Within r²SCAN+rVV10, a Ti$_5$Si$_4$(001)/HfRu(100) stack is found to have a work of separation of 4.83 J/m², a shortest distance across of 2.30 Å and a contact potential of 0.394 eV.